formula  symmetry  functional  distance between the nearest carbon and hydrogen atoms [Å]  distance between the nearest oxygen and nitrogen atoms [Å]  distance between the nearest carbon and fluorine atoms [Å]  C–C nearest-neighbor distance [Å]  distance between the nearest carbon and bromine atoms [Å]
triclinic C15H12BrFN2O4  P1, #1  r2SCAN+rVV10  1.08  1.21  1.37  1.39  1.90